C-type Y₂O₃, V_O-N_O associate, charge +1, atom: O with 4 Y at 2.23 to 2.40 Å, 2.8 Å from the defect by r2SCAN → ground-state Bader charge of O -1.48 e, shift in the QTAIM atomic charge of O from its value in the defect-free crystal -0.01 e
the reaction cyclo[CCH(O)CH2CH2CHCHCH2CH2]* + O* → cyclo[CCH(O)CH2CH2CCHCH2CH2]* + OH* on Ir(111) by RPBE//rev-vdW-DF2 → activation energy relative to the separately adsorbed reactants 1.44 eV
reaction Ni(cyclo[CCHCHCHCH])(Cp)* → Ni(Cp)* + cyclo[CCHCHCHCH]* on Ni/Si-terminated NiSi(111) by rev-vdW-DF2 (remark: this method puts whole depositions too far uphill) → surface reaction energy ΔE, each adsorbate in its own cell -0.51 eV
monoclinic Ga₂O₃, point defect F_O, 3-fold O site, two of its bonds to octahedral Ga, q = +1, without phonon-carrier scattering, defect density 1e20 cm⁻³ by r2SCAN + T-matrix and Boltzmann transport (remark: this method missed its lab check on dopants that give free carriers; the defect's scattering is probably a little low) → average rate of phonon scattering by defects at 1.5 THz from bond-stiffness changes alone 0.47 ns⁻¹, average rate of phonon scattering by defects at 2 THz from bond-stiffness changes alone 2.0 ns⁻¹, average rate of phonon scattering by defects at 3 THz from bond-stiffness changes alone 14 ns⁻¹, average rate of phonon scattering by defects at 4 THz from bond-stiffness changes alone 29 ns⁻¹, average rate of phonon scattering by defects at 6 THz from bond-stiffness changes alone 40 ns⁻¹
Si-I, point defect Mnᵢ, charge 0, spin 3/2, about C3v symmetry, nucleus: Si with 4 Si at 2.35 to 2.36 Å, 5.94 Å from the atom with the most spin, mean of 3 alike by DD-PBE0 on HSE06 geometries (remark: the isotropic part lacks core polarization) → isotropic ²⁹Si hyperfine parameter A_iso 3.29 MHz, silicon-29 dipolar hyperfine coupling constant (A∥ − A_iso)/2 -0.17 MHz
Ba-doped, O-deficient tetragonal ZrO₂ (P42/nmc) with Ba on 3.12% of cation sites and compensating vacancies on 1.56% of O sites, -1% biaxial strain relative to the polar phase's (001) plane, lowest-energy orientation for this phase, one Zr₃₁BaO₆₃ SQS cell by r2SCAN+rVV10 → average effective coordination number of Ba 7.4, mean bond distance of Ba to its bonded neighbours 2.574 angstrom, average effective coordination number of Zr 6.5, mean bond distance of Zr to its bonded neighbours 2.142 angstrom, average effective coordination number of O 3.3, mean bond distance of O to its bonded neighbours 2.144 angstrom
amorphous Al₂O₃ surface bearing 7.2 OH groups per nm², reaction O-H* + Ru(EtCp)2 → O-Ru(EtCp)* + EtCpH (Ru(EtCp)2 = bis(ethylcyclopentadienyl)ruthenium) at a full inhibitor layer of aniline (bound by aniline + OH* → C6H6N* + H2O; 4.5 per nm²), less one molecule per cell,, 1.11 nm² surface unit cell by rev-vdW-DF2//r2SCAN+rVV10 (remark: not checked against measurements; a surface atom is drawn up, over an unknown barrier; crowded by its periodic images; from a constrained structure, not a true saddle; one patch of a glass that a learned potential made; the slab has a lower form) → activation barrier relative to the adsorbed state 4.58 eV
non-crystalline In–Ga–Zn oxide with [In]:[Ga]:[Zn] = 2:2:1, Ga atom (bonded to 4 O; 2.90 Å from the defect) at interstitial H (charge -1; as a hydroxyl; nearest metals Zn at 2.4 Å, In at 2.7 Å, In at 2.8 Å, Ga at 2.9 Å and In at 3.1 Å) by LAK on r2SCAN geometries (remark: such values missed their lab check; a learned potential made the glass; metals trap two of the electrons, and in HSE06 such forms are almost never as stable as charge +1) → nuclear quadrupole coupling constant C_Q of ⁷¹Ga 25.2 MHz